Simulation summary

Calculations on Hf2Ti3Rh (R-3m) with GGA-PBEsol yield a volume of 17.4 A^3/atom.

With MACE-MPA-0 (machine-learned potential), we obtain for Ir$_4$PdV (#12) a volume of 14.3 A^3/atom.